Calculated properties

Calculations on a NiPdTe(010) slab (Pnma, orthorhombic) (3.7 Å thick film) with PBEsol yield an electron affinity (EA) of 4.49 eV. With HSE06, we obtain for a Si_B center in a sheet of BSe (boron monoselenide) (substitution level 1/32) (remark: doubtful) an electron affinity (EA) of 2.93 eV. Calculations on an atomically thin sheet of S2SnZn with PBEsol (remark: doubtful) yield an electron affinity (EA) of 4.17 eV. With r²SCAN, we obtain for a CsSb2TlZn2(11-20) slab (P-3m1, trigonal) (6.8 Å thick film) an electron affinity (EA) of 2.88 eV. With r²SCAN, we obtain for the (100) surface of GeSi3 (Pmmn) (11.7 Å film, hydrogen-capped) an electron affinity (EA) of 3.51 eV. With HLE17, we obtain for the (001) surface of HfS2 (hafnium disulphide) (Fd-3m, cubic) (10.2 Å thick film) an electron affinity (EA) of 6.13 eV. Calculations on the (110) surface of Mg3BN3 (magnesium boronitride) (P4/mmm, tetragonal) (4.4 Å thick film) with PBEsol yield an electron affinity (EA) of 3.25 eV. Calculations on a (100) thin film of Cl2Fr4O (about 14 Å thick, orientation given in the ordered crystal's axes, with rubidium in place of the outermost francium) with r²SCAN yield an electron affinity (EA) of 1.37 eV. With r²SCAN, we obtain for the (001) surface of Y2Se3 (yttrium sesquiselenide) (Fddd, orthorhombic) (6.0 Å thick film) an electron affinity (EA) of 3.07 eV. With r²SCAN, we obtain for an atomically thin sheet of AuPS2 (remark: doubtful) an electron affinity (EA) of 3.97 eV. Calculations on the (11-20) surface of Na2ThF6 (P-31m) (11.3 Å film) with r2SCAN+D3(BJ)-ATM+SOC yield an electron affinity (EA) of 1.54 eV. Calculations on an ordered Mg0.5Hg0.5Se(110) slab (I-42d, tetragonal) (10.6 Å thick film) with LDA yield an electron affinity (EA) of 4.68 eV. With r²SCAN, we obtain for a Ba3Bi2Na3P(10-10) slab (P-62m, hexagonal) (21.7 Å thick film) an electron affinity (EA) of 2.32 eV. Calculations on a CaHSbZn(11-20) slab (R-3m, rhombohedral) (4.3 Å thick film) with r²SCAN yield an electron affinity (EA) of 2.94 eV. With HSE06, we obtain for a SScSe(100) slab (P-1, triclinic) (7.4 Å thick film) an electron affinity (EA) of 3.53 eV. Calculations on an atomically thin sheet of Sb2S3 (antimony(III) sulfide) (P-1, triclinic) (2 layers thick) with r2SCAN+D3(BJ) yield an electron affinity (EA) of 3.31 eV. Calculations on a HgSSe2Zn2(010) slab (Imm2, orthorhombic) (4.0 Å thick film) with HSE06 yield an electron affinity (EA) of 3.48 eV. Calculations on a BeS2Zn(010) slab (Pmn21, orthorhombic) (7.2 Å thick film) with HLE17 yield an electron affinity (EA) of 3.37 eV. Calculations on a (11-20) thin film of Cl2HRb3 (film thickness ~9 Å, {110}-oriented with respect to the parent cubic axes, K in place of the outermost Rb) with HSE06 yield an electron affinity (EA) of 0.88 eV. Calculations on a CdMgSe3Zn(10-10) slab (P63mc, hexagonal) (7.2 Å thick film) with HISS yield an electron affinity (EA) of 3.60 eV. Calculations on an atomically thin sheet of S2Se2SnZr (Pmn21, orthorhombic) (1-layer) with LDA yield an electron affinity (EA) of 6.28 eV. Calculations on the (11-20) surface of Pb4SnS4Te (R3m) (8.5 Å film) with HSE03 (remark: doubtful: the cells may differ in a second way, such as a distortion that only some of them made, so their differences needn't come from the stated change) yield an electron affinity (EA) of 3.16 eV. Calculations on the (110) surface of Cs2RbAsF6 (Fm-3m) (6.6 Å film) with r²SCAN yield an electron affinity (EA) of 0.61 eV. With HSE06, we obtain for a Cu2HfS3(010) slab (P21/m, monoclinic) (5.5 Å thick film) an electron affinity (EA) of 4.53 eV. Calculations on a Cu2P2U(11-20) slab (P-3m1, trigonal) (5.8 Å thick film) with HSE06 (remark: doubtful) yield an electron affinity (EA) of 3.57 eV. Calculations on an As4Ga4InN(010) slab (Cm, monoclinic) (3.9 Å thick film) with optB88-vdW yield an electron affinity (EA) of 3.63 eV. Calculations on an Ag2SSnTe2(100) slab (Cmc21, orthorhombic) (6.6 Å thick film) with PBEsol yield an electron affinity (EA) of 4.44 eV. With PBEsol, we obtain for an As4GaIn4Sb(100) slab (Imm2, orthorhombic) (8.6 Å thick film) an electron affinity (EA) of 4.08 eV. With PBEsol, we obtain for the (110) surface of La2NSeF (C2/m) (3.8 Å film) (remark: doubtful: the cells may differ in a second way, such as a distortion that only some of them made, so their differences needn't come from the stated change) an electron affinity (EA) of 1.86 eV. With r²SCAN, we obtain for a Li6S2Se(101) slab (I4/mmm, tetragonal) (7.9 Å thick film) an electron affinity (EA) of 1.30 eV. With HISS, we obtain for an As2Ga2In3Sb3(11-20) slab (R3m, rhombohedral) (6.6 Å thick film) an electron affinity (EA) of 4.39 eV. Calculations on an atomically thin sheet of BrHHfSe with HSE06 (remark: doubtful) yield an electron affinity (EA) of 3.73 eV.